At the HSE06 level, Al15Lu17O48 (P-1) shows a theoretical band-gap energy of 7.40 eV.